Computed values

* a-InGaZnO4 at a low density of 4.75 g/cm³, O atom (bonded to 2 In and 1 Ga; 3.16 Å from the defect) at an O vacancy (charge +2; the missing O was bonded to 3 In and 1 Ga; nearest metals In at 2.0 Å, Ga at 2.2 Å, In at 2.4 Å, In at 2.8 Å and Zn at 3.5 Å): r²SCAN (remark: not checked against measurements; a learned potential made the glass; without the cell's charged background, about 0.2 eV higher per unit of positive charge; with the core hole its sign may differ) initial-state O 1s core-level shift (CLS) from the mean O binding energy in the defect-free film -0.28 eV, O 1s binding energy shift in the initial-state approximation, relative to the same atom without the defect -0.11 eV